Calculated properties

PET-OMAD-S (machine-learned potential) run on Ni2SeTe, sheet, +2.4% uniaxial strain along a shortest lattice vector finished: E_strain = 1.045 meV per atom, uniaxial membrane stress (negative in compression) = 0.598 N/m
PBEsol run on Au4InBi (space group R3), uniaxial [0001] strain of +3%, laterally clamped (remark: doubtful) finished: E_strain = 6.995 meV per atom
PET-OMAD-S+D3(BJ) (machine-learned potential) run on tsumoite (BiTe), under biaxial strain of +2.4% in the (0001) plane finished: E_strain = 4.082 meV per atom, average in-plane stress (tensile positive) = 0.766 GPa
CHGNet 0.3.0 (machine-learned potential) run on BaSrTi2O6 (space group P4mm), under biaxial strain of +1.5% in the (001) plane finished: E_strain = 4.404 meV per atom, average in-plane stress (tensile positive) = 3.590 GPa
PBE run on Y6ScInN8 (space group C2/m), applied [001]–[010] shear of +1.8% finished: E_strain = 1.578 meV per atom, τ = 1.990 GPa
PBEsol+U run on tetragonal BaTiO3 (space group P4mm), +1% biaxial strain in the (001) plane (remark: doubtful) finished: E_strain = 2.253 meV per atom, average in-plane stress (tensile positive) = 3.006 GPa
SevenNet-0 (machine-learned potential) run on SrSi2 (space group P4132), +2.25% biaxial strain in the (001) plane, other dimensions held finished: E_strain = 7.588 meV per atom, average in-plane stress (tensile positive) = 2.199 GPa
PET-OMat-S (machine-learned potential) run on SnGe3 (space group P63mc), -1.5% uniaxial strain parallel to [0001] finished: E_strain = 1.865 meV per atom, σ_uniaxial (tensile > 0) = -1.475 GPa
revPBE run on tetragonal PbTiO3 (space group P4mm), +1.6% uniaxial strain along [001] finished: E_strain = 0.191 meV per atom, σ_uniaxial (tensile > 0) = 0.549 GPa
r²SCAN+D3(BJ) run on orthorhombic Sb2Se3 (space group Pnma), under biaxial strain of -2.25% in the (100) plane, other dimensions fixed finished: E_strain = 8.590 meV per atom, average in-plane stress (tensile positive) = -2.300 GPa
PET-MAD-S 1.6+D3(BJ) (machine-learned potential) run on Sb2SSeI2 (space group Pmn21), -1% biaxial strain in the (001) plane finished: E_strain = 0.777 meV per atom, average in-plane stress (tensile positive) = -0.408 GPa
r²SCAN+rVV10 run on W2Se3S (space group Cm), +2.4% biaxial strain in the (001) plane, other dimensions held finished: E_strain = 17.77 meV per atom, average in-plane stress (tensile positive) = 5.687 GPa
PET-OMAD-S (machine-learned potential) run on Na2ZrWS4 (space group P-6m2), under biaxial strain of +1.5% in the (11-20) plane finished: E_strain = 2.968 meV per atom, average in-plane stress (tensile positive) = 1.742 GPa
PET-OMat-S+D3(BJ) (machine-learned potential) run on BiSb3Te6 (space group R3m), under biaxial strain of +1.5% in the (0001) plane finished: E_strain = 1.727 meV per atom, average in-plane stress (tensile positive) = 0.570 GPa
MACE-MPA-0 (machine-learned potential) run on CSi2 (space group P-3m1), +0.75% uniaxial strain parallel to [11-20] finished: E_strain = 0.306 meV per atom, σ_uniaxial (tensile > 0) = 0.934 GPa
Tersoff (force field) run on Ge5Si (space group Imm2), under biaxial strain of +0.5% in the (001) plane finished: E_strain = 0.527 meV per atom, average in-plane stress (tensile positive) = 0.758 GPa